Calculated properties

Crystal & Space group & Case & Theory & Remark & Result \\
\hline
Mo$_4$Ta$_5$ & P$\bar{3}$m1 & W dopant on a Mo site (WMo) (next to 8 Ta), 1 out of 16 & r2SCAN+SOC & - & DOS within ~0.4 eV of E$_F$ 0.793 states/eV per atom \\
Sn$_4$Pt$_3$ & R$\bar{3}$m & Pb dopant on a Sn site (PbSn) (7-fold site), 25% Pb doping & BEEF-vdW & - & DOS within ~0.4 eV of E$_F$ 0.399 states/eV per atom \\
Chevrel phase Mo$_6$CaSe$_8$ & - & P dopant on a Se site (PSe) (next to 1 Ca and 3 Mo), 1 out of 16 & PBEsol & - & DOS within ~0.4 eV of E$_F$ 0.464 states/eV per atom \\
SnIn$_4$Ag$_3$ & P3m1 & Pb dopant on an In site (PbIn) (next to 3 Ag and 9 In), 1 out of 16 & rev-vdW-DF2 & doubtful & DOS within ~0.4 eV of E$_F$ 0.384 states/eV per atom \\
SrMgAlSn2 & I-4m2 & Sb substituting for Sn, 1 in 10 & rev-vdW-DF2 & - & DOS within ~0.4 eV of E$_F$ 0.351 states/eV per atom \\
Cu2In & Cmcm & neutral Cu-on-In antisite, 36-atom cell & PBEsol & - & DOS within ~0.4 eV of E$_F$ 0.286 states/eV per atom \\
Nb$_5$Te$_4$ & I4/m & W dopant on a Nb site (WNb) (7-fold site), 1 out of 15 & PBEsol & - & DOS within ~0.4 eV of E$_F$ 0.643 states/eV per atom \\
Ca2PtGe3 & P6/mmm & - & r2SCAN+SOC & - & DOS within ~0.4 eV of E$_F$ 0.247 states/eV per atom \\
tetragonal rutile vanadium dioxide & - & - & PBEsol & - & DOS within ~0.4 eV of E$_F$ 0.548 states/eV per atom; spin polarization near the Fermi level 69.02 %; largest on-site spin moment 1.015 μ_B \\
HfTa5Ir10 & P2/m & - & r2SCAN & - & DOS within ~0.4 eV of E$_F$ 0.546 states/eV per atom; enthalpy of mixing ΔH$_{mix}$ from the Pbam end members Hf$_3$Ir$_5$ and Ta$_3$Ir$_5$ 17.36 meV per atom \\
Ni$_2$SnSe$_3$ & P$\bar{3}$m1 & - & rev-vdW-DF2 & - & DOS within ~0.4 eV of E$_F$ 0.545 states/eV per atom \\
Mg3PdAu5Zn3 & Imm2 & - & PBEsol & - & DOS within ~0.4 eV of E$_F$ 0.265 states/eV per atom; largest normal-mode wavenumber at the simulation cell's Brillouin-zone center 273.4 1/cm \\
Sc2Ag3 & I4/mmm & neutral Sc vacancy, 25-atom cell & r2SCAN+D3(BJ)-ATM+SOC & - & DOS within ~0.4 eV of E$_F$ 0.632 states/eV per atom \\
Pt4Ag5 & I4/mmm & neutral Pt vacancy, 27-atom cell & r2SCAN+SOC & - & DOS within ~0.4 eV of E$_F$ 0.588 states/eV per atom \\
ordered Hf$_{0.25}$Ti$_{0.75}$Zn$_2$ & P3m1 & neutral Ti vacancy defect (VTi) (next to 3 Hf, 1 Ti and 12 Zn), 36-atom simulation cell & r2SCAN & - & DOS within ~0.4 eV of E$_F$ 0.463 states/eV per atom; spin polarization near the Fermi level -2.35 %; total magnetic moment per cell 13.53 μ_B; largest on-site spin moment 1.365 μ_B \\
Al$_3$AgTi$_2$ & P3m1 & - & vdW-DF & - & DOS within ~0.4 eV of E$_F$ 0.720 states/eV per atom \\
Cr3Si-type trimolybdenum silicide & - & - & rev-vdW-DF2 & - & DOS within ~0.4 eV of E$_F$ 0.482 states/eV per atom \\
ordered Ba$_{0.5}$Sr$_{0.5}$PdP & P$\bar{3}$m1 & S dopant on a P site (SP), 1 out of 8 & LDA & doubtful & DOS within ~0.4 eV of E$_F$ 0.545 states/eV per atom \\
ScTa3Nb5 & Imm2 & - & LDA & - & DOS within ~0.4 eV of E$_F$ 1.381 states/eV per atom \\
La3Ru & Pnma & Os substituting for Ru, 1 in 8 & HSE06 & doubtful: the cell isn't fully relaxed & DOS within ~0.4 eV of E$_F$ 0.871 states/eV per atom \\
1T-niobium disulphide & P$\bar{3}$m1 & C dopant on a S site (CS), 5.56% C doping & r2SCAN+rVV10 & - & DOS within ~0.4 eV of E$_F$ 0.472 states/eV per atom \\
CuSbSnS$_4$ & Imma & neutral Cu self-interstitial ($\mathrm{Cu_{i}}$), 28-atom simulation cell & rMS-RPBEl & - & DOS within ~0.4 eV of E$_F$ 0.197 states/eV per atom \\
In$_2$Pd$_9$La & P4/mmm & - & TM & - & DOS within ~0.4 eV of E$_F$ 0.673 states/eV per atom \\
ordered Zr$_{0.25}$Ti$_{0.75}$Au & P4mm & neutral Zr vacancy defect (VZr), 32-atom simulation cell & PBEsol & - & DOS within ~0.4 eV of E$_F$ 0.745 states/eV per atom \\